- Si3Ge2C7 (Cm, #8): r²SCAN (remark: doubtful: the cell and its end members may not have kept one structure) E_mix (ref. Si5C7 and Ge5C7, both Cm) 10.96 meV per atom